Computed values

We ran RPBE//r2SCAN+rVV10 on the etch step (*N)3SiF + HF(g) + HF(g) → (*N)2SiF2 + *NH + HF(g) (HF breaking the Si-N back bond, with a second HF as the proton's relay) on non-crystalline Si3N4 with surface concentrations [NH2] = 4.3 nm⁻² and [NH] = 4.3 nm⁻² (cleavage of the 1.74 Å bond of the Si initially coordinated by F at 1.61 Å and N at 1.74, 1.74 and 1.75 Å, cell area 1.16 nm²) (remark: r2SCAN+rVV10 missed its lab check on barriers; a barrierless path may exist; a higher saddle may lie on the way; a lower path may exist; its edge-sharing tetrahedra may be unusually reactive; one patch of a glass that a learned potential made; one site of one small amorphous model; the surface is metastable, as it has a lower form) and found that its ETS (relative to separated reactants) is 1.16 eV and its Ea,rev (from adsorbed products) is 1.88 eV.

When the reaction Hf(HF)NF* → HfNF* + HF* on Hf/N-terminated HfN(100) is calculated with rev-vdW-DF2 (remark: this method missed its lab check; freeing the products takes more than this barrier; a reactant or product has no intact minimum), the forward activation barrier from the adsorbed reactant is 0.36 eV.

When an antiparallel bilayer of CdCl2 on SnSe2 in AbC CbA stacking (sites lettered from the bottom, anions in capitals, strained to a common lattice) is calculated with HSE06-D3(BJ) on r2SCAN+rVV10 geometries (remark: not checked against measurements), the electrostatic potential jump from the vacuum below to the vacuum above is 38.7 mV.

When SiH2CH3 adsorbed on Si-terminated tetragonal MoSi2(112) precovered with 3.6 (Cp) per nm² (1.65 nm² cell) is calculated with r2SCAN+rVV10//rev-vdW-DF2 (remark: the same calculation in rev-vdW-DF2 missed its lab check on clean surfaces; the layer rearranges into a higher form than its reference, and a lower one may exist; the search may have missed a lower arrangement of the layer; the clean surface's cell may differ in width), the shift in adsorption energy vs. the clean surface (positive if weaker) is 0.66 eV.

We ran PBE0-D3(BJ)/SMD//B3LYP-D4 on the aqueous cleavage of the Si-O bond of Si(CH3)F2-OSiH3 (a cluster model of a low-k organosilicate) by HF (3 further explicit waters, etchant at 1 mol/L, associative path) (remark: this method missed its lab check; the change with temperature is unreliable) and found that its lg(k/s⁻¹) per bond from Eyring theory at 80 °C and c(etchant) = 1 mol/L is 3.0.

When an F atom (bonded to C; F-C 1.36 Å; one of 3 alike) of intact adsorbed hexafluorobutadiene on clean AlN(10-10) slab (areal coverage of 1.08 per square nanometer) is calculated with r2SCAN on r2SCAN+rVV10 geometries (remark: at best metastable, as a reacted form is lower), the Bader effective charge of fluorine in the ground state is -0.68 e, the Bader charge on F in the core-hole state, including the charge of the hole is 0.04 e, the adsorbate's uptake of Bader electrons in response to core ionisation (overstates the charge transfer) is 0.29 and the initial-state F 1s CLS range over like atoms (max − min) is 0.75 eV.

We ran hybrid DFT (HSE06) on Ti on Si's site next to a vacancy of Si in 4H-SiC (space group P63mc) (on the hexagonal site of Si and the quasi-cubic site of Si, net spin 2 μB at charge -2 and 1 μB at charge -3) (remark: such barriers missed their lab check, and real ones can be far lower) and found that its electron capture barrier from Marcus theory (initial charge state -2) is 0.02 eV.

When the decomposition of surface-bound CH2C(O)CHCO to surface-bound CHC(O)CHCO and hydrogen adatom on Rh(100) is calculated with rev-vdW-DF2, the carbon-hydrogen distance in the activated complex (bond being broken) is 1.59 Å, the magnitude of the TS imaginary frequency with the slab atoms held fixed is 807 cm-1, the net Bader charge of the adsorbate at the transition state is -0.96 e and the zero-point energy correction to the forward activation energy is -0.17 eV.

When rutile TiO2 with 2 Sc for Ti and 1 O vacancy in 24 formula units (lowest arrangement found, stress-free, space group P1, the ideal rutile cell's axes a ≤ b, single domain at 0 K and fixed strain) is calculated with DFT (LDA) (remark: the same calculation in r2SCAN+rVV10 missed its lab check; the cell is polar, so this may be a frozen ferroelectric's response; undoped rutile TiO2 comes out much too soft), the dielectric constant along c between fields of ±1 MV/cm is 234, the change in c-axis polarization on applying 1 MV/cm along c with the stiffer polarity is 19.06 μC/cm², the U_stored (1 MV/cm, E ∥ c, stiffer polarity) is 8.33 J/cm³, the dielectric polarization induced by a c-axis bias of 1 MV/cm of the softer polarity is 22.20 μC/cm² and the dielectric energy storage density at 1 MV/cm along the more polarizable of the +c and −c directions is 9.85 J/cm³.

When the reaction Si3H8* → SiH3SiH2* + SiH3* on Si-terminated PtSi(011) (axes b < a < c) precovered with 5.1 F per nm² (1.58 nm² of surface per periodic cell) is calculated with rev-vdW-DF2 (remark: this method missed its lab check on clean surfaces' barriers; it may split as it lands; the barrier may be too high, as the path starts above the reactants' lowest state; the surface itself rearranges; the layer rearranges into a higher form than its reference, and a lower one may exist), the forward activation barrier from the adsorbed reactant is 3.45 eV.

We ran r2SCAN+rVV10 on cerium-doped Hf0.5Zr0.5O2, antipolar orthorhombic phase (Pbca), dopant concentration 12.5% of cation sites (coherent with the (001) plane of the polar phase at -2% biaxial strain, in its own most stable orientation, one SQS supercell (Hf14Zr14Ce4O64)) and found that its CN_eff(O) is 3.4 and its mean interatomic distance from O to its bonded neighbors is 2.154 Å.

We ran DFT (r2SCAN) on Cl substituting for Co at the Σ9 (221)[1-10] symmetric tilt grain boundary in fluorite CoSi2 (substituting on the most open Co site, one solute atom per 1.27 nm²) (remark: not checked against measurements) and found that its solute binding energy relative to a substitutional site in bulk CoSi2, negative if bound is 0.18 eV.

When the reaction O-H* + Al2Cl6 → O-Al2Cl5* + HCl (first ligand exchange) on α-Al2O3(0001) hydroxylated to 15.3 bridging OH/nm² (calculated in a cell of 1.37 square nanometers) is calculated with rev-vdW-DF2//r2SCAN+rVV10 (remark: not checked against measurements; other bonds change too), the energy of the separated products relative to the separated reactants is -1.94 eV, the reaction energy ΔE from non-interacting reactants to adsorbed products, desorption not included is -2.60 eV and the desorption energy of the gas-phase product is 0.66 eV.

When an O atom (bonded to 2 In and 1 Ga; 2.01 Å from the defect) at interstitial H (charge -1; as a hydroxyl; nearest metals Ga at 2.5 Å, In at 2.6 Å, In at 2.7 Å, Zn at 2.8 Å and In at 2.8 Å) in amorphous In-Ga-Zn-O (In:Ga:Zn = 3:1:1) is calculated with LAK on r2SCAN geometries (remark: such values missed their lab check; a learned potential made the glass; it may ionize in a larger cell; metals trap two of the electrons, and in HSE06 such forms are almost never as stable as charge +1), the ¹⁷O QCC (C_Q) is 3.93 MHz.

When one NO molecule on a suspended 1H-MoS2 monolayer with a MoS₆ vacancy (one Mo plus its six S neighbours) (fragments chemisorbed after dissociation) is calculated with HSE06-D3(BJ) on r2SCAN+rVV10 geometries (remark: one such state, which may not be the lowest), the total magnetization is 1 Bohr magnetons, the m_opp,max within the PAW sphere is 0.50 Bohr magnetons, the largest site-projected magnetic moment, absolute value within its PAW sphere is 0.95 Bohr magnetons and the calculated electronic bandgap at the Gamma point (periodic sheet, 74 atoms) is 0.95 eV.

When Rh substituting for one Si atom at a depth of 5.3 Å in Si-terminated ZrSi2(021) (c < a < b setting, Rh moves off the lattice site on relaxation) is calculated with rev-vdW-DF2 (remark: this method missed its lab check on pure metals), the formation energy of substitutional Rh on the Si site (referenced to the elemental solids) is 0.54 eV.

When the complex formed by interstitial H and a Ta dopant on a Hf site in monoclinic hafnium oxide (spin-polarized, total moment 1 μB at charge state +1 and 0 μB at charge state 0, not the lowest-energy structure but a metastable one at charge state +1) is calculated with hybrid DFT (HSE06) (remark: one charge is never the lowest (negative U); a lower electronic state was found; one vibration describes it poorly; such barriers missed their lab check, and real ones can be far lower), the classical thermal barrier for electron capture from the 1D configuration-coordinate model, starting charge state +1 is 0.17 eV and the electron capture barrier from Marcus theory (initial charge state +1) is 0.00 eV.

We ran HSE06 at r2SCAN's lattice on Ti on Mg's site next to interstitial H in MgO (space group Fm-3m) (charge -1, C3v symmetry, local vibrational mode: the 2nd highest of 2, 2-fold degenerate) and found that its mode frequency (harmonic) is 1622 cm-1.

We ran DFT (r2SCAN) on the complex formed by a Te dopant on a P site and a N dopant on a P site in zinc-blende gallium phosphide (charge +1, Cs symmetry, local vibrational mode: the 3rd highest of 3) and found that its fraction of the mode's kinetic energy localized on the defect's N atom is 0.92, its squared amplitude of the normalized mass-weighted eigenvector on a Ga atom 2.07 Å from the defect N is 0.02 and its angle of the mode eigenvector to a ⟨111⟩ axis at the defect's nitrogen atom is 9 deg.

We ran rev-vdW-DF2 on H2 adsorbed on the Mo(321) surface with 2.4 preadsorbed acetylacetonate ligands per nm² (1.67 nm² cell, acac: acetylacetonate) (remark: this method missed its lab check on clean surfaces; it may split as it lands; the clean surface's cell may differ in width) and found that its shift in adsorption energy vs. the clean surface (positive if weaker) is 0.07 eV.

When a Zn atom (with a share of the trapped electrons; neighbours O at 1.95, 2.00 and 2.13 Å; nearest metal Zn at 2.49 Å; 1.78 Å from the defect) at an O vacancy (charge 0; the missing O was bonded to 1 In, 1 Ga and 2 Zn; nearest metals Zn at 1.8 Å, In at 1.9 Å, Zn at 1.9 Å, Ga at 2.5 Å and Zn at 3.4 Å) in amorphous In-Ga-Zn-O (In:Ga:Zn = 1:1:2) is calculated with HSE06 ΔSCF on r2SCAN geometries (remark: not checked against measurements; a learned potential made the glass), the ΔBE(Zn 2p) relative to the Zn mean in the defect-free film is 0.06 eV.

When Co(CO)(NO)(pyridine) → Co(CO)(NO) + pyridine, isolated molecules (py: pyridine) is calculated with r2SCAN-D4//ωB97X-D3(BJ) (remark: not checked against measurements), the BDE(0 K) is 1.52 eV.

When an individual hydrogen adatom on the surface of monolayer 1T-HfSe2 is calculated with r2SCAN+rVV10 (remark: this method missed its lab check on barriers; may depend on the cell and k-mesh), the lowest hopping diffusion barrier is 0.252 eV.

When an O atom (bonded to 1 In and 2 Ga; 3.98 Å from the defect) at an O vacancy holding one H (charge -1; as H on metal; the missing O was bonded to 1 In and 2 Ga; nearest metals Ga at 1.3 Å, Ga at 2.0 Å, In at 2.2 Å, Ga at 3.5 Å and Ga at 3.6 Å) in amorphous In-Ga oxide (In:Ga = 1:5) is calculated with DFT (r2SCAN) (remark: such values missed their lab check; a learned potential made the glass; metals trap two of the electrons, and in HSE06 such forms are almost never as stable as charge +1), the ¹⁷O QCC (C_Q) is 5.16 MHz and the electric-field-gradient (EFG) asymmetry η is 0.31.

We ran HSE06 ΔSCF on r2SCAN+rVV10 geometries on a surface P atom (bonded to H and 3 In; 0.4 Å below the adsorbate-free surface's top heavy atom) beside the adsorbed product of the step MeOH → OMe* + H* (MeOH dissociates at a bond to H) on clean InP(110) slab (areal coverage of 0.68 per square nanometer) (remark: its lab check passed, but had no case like this; the product may have lower forms) and found that its BE(P 2p3/2) relative to E_vac of the surface prior to adsorption (single-line experimental calibration) is 134.09 eV and its P 2p3/2 core-level shift with respect to the substrate line is 0.75 eV.

We ran DD-r2SCAN on the complex formed by interstitial F and a substitutional Bi atom in diamond cubic silicon (space group Fd-3m, cubic) (charge-state-specific ground-state geometry) (remark: the pair may not be bound) and found that its lowest principal value of the defect elastic dipole, q = +2, Fermi energy at the valence-band maximum (expansion positive) is 13.9 eV, its middle principal elastic dipole moment at charge +2, Fermi level at VBM (sign convention: positive expands the crystal) is 13.9 eV and its maximum eigenvalue of the elastic dipole tensor Pij for q = +2 and EF = E_VBM (positive = expansive) is 26.0 eV.

We ran optB88-vdW//rev-vdW-DF2 on Si2Cl6 on the Si-terminated (110) surface of Mo3Si precovered with 7.4 Cl/nm² (1.35 nm² of surface per periodic cell) (remark: the same calculation in rev-vdW-DF2 missed its lab check on clean surfaces) and found that its ΔE_ads (negative for stable adsorption) is -0.65 eV.

When the metal with the most spin at an O vacancy holding one H (charge 0; with one electron trapped on metals) in amorphous indium-gallium oxide (1:1 In:Ga) is calculated with LAK on r2SCAN geometries (remark: not checked against measurements; a learned potential made the glass; the isotropic part lacks core polarization; such forms are almost never the stable ones; most sites may ionize in a larger cell), the mean signed A_iso of ⁶⁹Ga over 5 sites where that is Ga is 2526 MHz, the minimum ⁶⁹Ga A_iso over 5 sites where that is Ga is 1527 MHz, the highest isotropic ⁶⁹Ga hyperfine coupling constant among 5 sites where that is Ga is 3784 MHz and the site-to-site 1σ variation in the isotropic hyperfine coupling of ⁶⁹Ga over the 5 sites where that is Ga is 891 MHz.

We ran ωB97X-D3(BJ) on gaseous Mn(SiH3)(CO)5⁻ (doublet, anion of: pentacarbonyl(silyl)manganese) and found that its Hirshfeld spin population per carbonyl ligand (minimum value) is 0.00 and its maximum net Hirshfeld spin population (α − β) on one metal-bound CO is 0.42.

When a single W adatom on Cu(110) under 3% of biaxial compression is calculated with transition-state theory on r2SCAN+rVV10 (remark: not checked against measurements; the adatom is metastable, as it's lower once it enters or rearranges the surface; the adatom is partly embedded, or the surface buckles under it; the prefactor is assumed, and may be tenfold off), the k_hop per path along the easiest direction (T = 25 °C) is 260000 s⁻¹, the k_hop per path along the easiest direction (T = 100 °C) is 7.9e+06 s⁻¹, the k_hop per path along the easiest direction (T = 250 °C) is 3.9e+08 s⁻¹ and the k_hop per path along the easiest direction (T = 400 °C) is 3.4e+09 s⁻¹.

We ran r2SCAN-D4/SMD//B3LYP-D4 on the aqueous cleavage of the Si-O bond of Si(OH)3-OSO2OH (a cluster model of SiO2 in sulfuric acid) by HO2⁻ (keeping its O-O bond) (associative pathway, 3 additional explicit waters, etchant concentration 1 mol/L) (remark: this method missed its lab check) and found that its ΔG(separated reactants → reactant complex) at 25 °C is -127.3 kJ/mol, its G(TS1) − G(separated reactants) for Si–O formation at 25 °C is -87.7 kJ/mol, its Gibbs free energy at 25 °C of adduct intermediate Int1 referenced to the infinitely separated reactants is -93.5 kJ/mol, its ΔG(TS2, 2 H transfers) vs. separated reactants at 25 °C is -94.8 kJ/mol, its ΔG of the second intermediate vs. separated reactants (adduct, 25 °C) is -94.9 kJ/mol and its G(TS3, Si-O breaking) − ΣG(isolated reactants) at 25 °C is -83.8 kJ/mol.

We ran rev-vdW-DF2 on the formation of Al(CH3)Cl* and CH3* from Al(CH3)2Cl* on the Al-terminated (110) face of Al3Ti precoated with aluminum at 17.1 at./nm² (1.4 nm² of surface per periodic cell) (remark: this method missed its lab check on clean surfaces' barriers; the barrier may be too high, as the path starts above the reactants' lowest state) and found that its forward activation barrier from the adsorbed reactant is 0.33 eV and its transition-state energy relative to the gas-phase reactant is -0.59 eV.